Simulation summary

crystal	symmetry	system	method	result
MgZnO$_2$(100) surface	Pmn2$_1$, #31	thickness t = 6.5 Å	DFT-PBEsol	ionization potential 5.8 eV
TaNbAl$_6$	P4/mmm, #123	-	DFT-PBE	density of states within about 0.4 eV of the Fermi level 0.170 states/eV per atom